Simulation summary

Within bond-order (force field), Cd4SeTe3 in P3m1 (+1% biaxial strain in the (0001) plane) is found to have an energy relative to the unstrained cell of 1.505 meV/atom and a mean in-plane stress, positive in tension of 0.733 GPa.
trigonal SnSi2C3 in P3m1, #156 (under biaxial strain of -1% in the (0001) plane) was studied in DFT (PBE), where its energy relative to the unstrained cell equals 3.376 meV/atom and its mean in-plane stress, positive in tension equals -4.238 GPa.